DFT results

r²SCAN+rVV10//rev-vdW-DF2 run on adsorbed I atom on the (0001) surface of Ru precovered with 1.3 C6H5C2H5 per nm², 1.59 nm² cell, PhEt: ethylbenzene (remark: the same calculation in rev-vdW-DF2 missed its lab check on clean surfaces; the clean surface's cell may differ in width) finished: E_ads − E_ads(clean surface), positive if weaker = 0.16 eV
r²SCAN+rVV10//rev-vdW-DF2 run on MoBr4 adsorbed on CH3-precovered Mo(110) with 7.1 CH3 per nm², supercell area of 1.12 nm² (remark: the same calculation in rev-vdW-DF2 missed its lab check on clean surfaces; an adsorbed state may be short-lived; it may split as it lands) finished: E_ads − E_ads(clean surface), positive if weaker = 4.87 eV
r²SCAN+rVV10//rev-vdW-DF2 run on Rh(EtCp)(cod) adsorbed on Rh(211) precovered with 11.2 H per nm², 1.78 nm² cell, cod: 1,5-cyclooctadiene (remark: the same calculation in rev-vdW-DF2 missed its lab check on clean surfaces; an adsorbate's ring lies on the surface, and has nearly left its metal; an adsorbed state may be short-lived; the slab's lower magnetic state isn't used) finished: E_ads − E_ads(clean surface), positive if weaker = 0.88 eV
RPBE//rev-vdW-DF2 run on SiHCl3 adsorbed on (100)-oriented, Co/Si-terminated CoSi after prior adsorption of 3.4 CH2CHCH2 per nm², supercell area of 1.17 nm² (remark: the same calculation in rev-vdW-DF2 missed its lab check on clean surfaces; the layer rearranges into a higher form than its reference, and a lower one may exist; a pose with a barely broken bond is lower; an adsorbed state may be short-lived; it may split as it lands) finished: E_ads − E_ads(clean surface), positive if weaker = 1.08 eV